Calculated properties

gaseous NbI3, name: niobium triiodide / PBE0-D3(BJ)//ωB97X-D3(BJ) (remark: the singlet is spin-contaminated, so the true gap is probably about twice this) / electronic energy of the singlet state with respect to the triplet state 0.28 eV
gaseous Mo(NtBu)(OH)⁻, triplet, anion of: (tert-butylimido)(hydroxo)molybdenum / PBE0-D3(BJ)//ωB97X-D3(BJ) (remark: the singlet is spin-contaminated, so the true gap is probably about twice this) / electronic energy of the singlet state with respect to the triplet state 0.30 eV
gaseous ReBr5, name: rhenium pentabromide / PBE0-D3(BJ)//ωB97X-D3(BJ) (remark: the singlet is spin-contaminated, so the true gap is probably about twice this) / electronic energy of the singlet state with respect to the triplet state 0.29 eV
gaseous WOF⁺, triplet, cation of: fluorooxotungsten / B2GP-PLYP-D3(BJ)//ωB97X-D3(BJ) (remark: the singlet is spin-contaminated, so the true gap is probably about twice this) / electronic energy of the singlet state with respect to the triplet state 0.29 eV
gaseous Rh(EtCp), name: (ethylcyclopentadienyl)rhodium / B2GP-PLYP-D3(BJ)//ωB97X-D3(BJ) (remark: the singlet is spin-contaminated, so the true gap is probably about twice this) / electronic energy of the singlet state with respect to the triplet state 0.25 eV
gaseous TiFCl2⁻, triplet, anion of: dichlorofluorotitanium / PBE0-D3(BJ)//ωB97X-D3(BJ) (remark: the singlet is spin-contaminated, so the true gap may differ much) / electronic energy of the singlet state with respect to the triplet state 0.24 eV
gaseous WF2(NH2)⁻, triplet, anion of: amidodifluorotungsten / r²SCAN-D4//ωB97X-D3(BJ) (remark: the singlet is spin-contaminated, so the true gap may differ much) / electronic energy of the singlet state with respect to the triplet state 0.20 eV
gaseous WOF⁻, triplet, anion of: fluorooxotungsten / B2GP-PLYP-D3(BJ)//ωB97X-D3(BJ) (remark: the singlet is spin-contaminated, so the true gap is probably about twice this; a ground state's spin is unsure) / electronic energy of the singlet state with respect to the triplet state 0.27 eV
gaseous TeO, name: tellurium monoxide / ωB97M-V//ωB97X-D3(BJ) (remark: the singlet is spin-contaminated, so the true gap is probably about twice this) / electronic energy of the singlet state with respect to the triplet state 0.28 eV
gaseous Ni(iPr-amd)⁺, triplet, cation of: (N,N'-diisopropylacetamidinato)nickel / r²SCAN-D4//ωB97X-D3(BJ) (remark: the singlet is spin-contaminated, so the true gap is probably about twice this) / electronic energy of the singlet state with respect to the triplet state 0.38 eV
gaseous MoCl4(OiPr)⁻, triplet, anion of: tetrachloro(isopropoxo)molybdenum / B2GP-PLYP-D3(BJ)//ωB97X-D3(BJ) (remark: the singlet is spin-contaminated, so the true gap is probably about twice this) / electronic energy of the singlet state with respect to the triplet state 0.37 eV
gaseous WHCl2⁺, triplet, cation of: dichlorohydridotungsten / r²SCAN-D4//ωB97X-D3(BJ) (remark: the singlet is spin-contaminated, so the true gap is probably about twice this) / electronic energy of the singlet state with respect to the triplet state 0.26 eV